compound  symmetry  method  remark  net magnetic moment [μB/atom]
MgIrO3  R-3  DFT (r2SCAN)  the magnetic order is undecided  0.2
Ca2TiF6  P-3m1  r2SCAN+U  the magnetic order is undecided  0.0